iridium (Ir) (Fm$\bar{3}$m, no. 225), cleavage along a (111) plane doped with Pd at Ir sites, 3.91 Pd per nm² or 1 per 4 primitive cells of the plane, neutral cell, cut between atomic planes 2.22 Å apart by RPBE on rescaled r2SCAN geometries (remark: not checked against measurements) => change in unrelaxed cleavage energy per Pd atom with respect to the pristine crystal -0.46 eV, maximum traction under rigid separation (estimated at the r2SCAN peak-traction opening) 34.1 GPa, relative change in cohesive strength vs. the pure crystal (estimated at the r2SCAN peak-stress separation) -8.6 %